Calculated properties

HSE06 run on Ti2TaRh3 (space group #123) (remark: doubtful: it includes the strain energy of another functional's geometry) finished: formation energy = -0.82 eV per atom